formula & space group & system & functional & remark & result \\
\hline
orthorhombic W2Cr & Cmcm & - & DFT (LDA) & - & DOS near EF (about ±0.2 eV) 0.570 states/eV per atom \\
2H-NbS2 & P63/mmc & Zn substituting for Nb, 1 in 8 & optB88-vdW & doubtful: the cells may differ in a second way, such as a distortion that only some of them made, so their differences needn't come from the stated change & DOS near EF (about ±0.4 eV) 0.616 states/eV per atom \\
tetragonal TiAu4 & I4/m & (100) surface plane, thickness t = 12.9 Å & DFT-PBEsol & - & E_vac − EF 5.11 eV \\
tetragonal IrGaAl4 & I4_1/amd & (010) surface plane, thickness t = 10.5 Å & rev-vdW-DF2 & doubtful: it includes the strain energy of another functional's geometry & γ_surf 1.45 J/m² \\
Mg2LaPt2 & P4/mmm & neutral Pt-on-La antisite, 30-atom cell & HSE12s & - & DOS near EF (about ±0.4 eV) 0.381 states/eV per atom \\
Sc6MnBi2 & P-62m & - & SevenNet-l3i5 (machine-learned potential) & - & formation enthalpy -0.43 eV per atom \\
rhombohedral LaPd2Ga & R-3m & (11-20) surface plane, thickness t = 4.4 Å & rev-vdW-DF2 & - & E_vac − EF 3.92 eV \\
La2Au4Al3Si & P-4m2 & - & DFT (r2SCAN) & - & a-axis length 4.436 angstrom; length of lattice vector c 10.40 angstrom \\